Calculations on a nanosheet of monoclinic NbS2Cl2 (C2/m, monoclinic) (2 layers) with rev-vdW-DF2 yield a cleavage energy of 0.28 J m⁻².
Calculations on rhombohedral ordered Mg0.4Zn0.6Te(010) (R3m, rhombohedral) (6.6 Å film) with PBE+U yield an ionisation energy of 5.55 eV.
Calculations on substitutional indium on the lead site (In_Pb) (next to 1 Se and 5 Te) in tetragonal SnPb3SeTe3 (P4/mmm, tetragonal) (1 in 12) with PBE (remark: doubtful) yield a ΔE_sub of 0.30 eV.
In the lab, Ag (Fm-3m) shows a mean surface energy of 1.14 J/m². Calculations on fcc metallic silver(001) (6.1 Å film) with EAM (force field) yield a surface energy σ of 0.97 J m⁻².
With vdW-DF-cx, we obtain for orthorhombic NbTaCTe (Imm2, orthorhombic) (remark: doubtful) a DOS within ~0.2 eV of EF of 0.256 states/eV per atom.
Calculations on a nanosheet of Mo4Se4Te3S with PBEsol yield a DOS within ~0.4 eV of EF of 0.297 states/eV per atom.
Measurements on Hf0.5Ti0.5O2 (orthorhombic, Pbcn) find an optical gap of 3.42 eV (nanostructure, nanocrystalline sputtered film, allowed indirect transition, optical transmission). Calculations on orthorhombic ordered Hf0.5Ti0.5O2 (Pmc21, orthorhombic) with PBEsol yield a calculated band gap of 2.75 eV.
Calculations on substitutional arsenic on the selenium site (As_Se) in trigonal SnTiS3Se (P3m1, trigonal) (1 in 4) with PBE0 (remark: doubtful) yield a total spin moment per cell of 0.002 μB and a maximum site-projected spin moment of 0.004 μB.
Calculations on monoclinic SnZnAg2O4 (C2/m, monoclinic) with PBE (remark: doubtful: the gap is so narrow that the bands may be inverted) yield an electron band mass of 0.28 m_0.
With PBEsol, we obtain for substitutional antimony on the tellurium site (Sb_Te) in B1 lead monotelluride (1 in 16) an a of 6.425 Å, a ⟨dNN⟩ (dopant site, 6-fold coordination) of 3.143 Å and a volumetric strain based on volume per atom of -0.929 %.
With LDA, we obtain for wurtzite gallium(III) antimonide(11-20) (6.4 Å film) a surface energy σ of 0.60 J m⁻².
With PBE+D3(BJ), we obtain for monoclinic Bi2Sb2STe2Se3 (Pm, monoclinic) a mean separation ⟨d⟩ between tellurium and its 3 closest neighbors of 3.056 Å and a mean separation ⟨d⟩ between selenium and its 3 closest neighbors of 2.923 Å.